DFT results

Within r2SCAN+rVV10, a free-standing (011) film of 5 cation layers cut from antipolar orthorhombic (Pbca) Hf0.5Zr0.5O2 (indexed on a 10.0 × 5.2 × 5.1 Å cell, Hf and Zr in alternate planes, bare) (remark: not checked against measurements; it may have no barrier to the lower form; only metastable) is found to have an interlayer spacing between cation layers 1 and 2 (numbered from the surface with the higher vacuum level) of 1.642 Å, an interlayer spacing between cation layers 2 and 3 (numbered from the surface with the higher vacuum level) of 1.841 Å, an interlayer spacing between cation layers 3 and 4 (numbered from the surface with the higher vacuum level) of 1.866 Å and an interlayer spacing between cation layers 4 and 5 (numbered from the surface with the higher vacuum level) of 1.654 Å.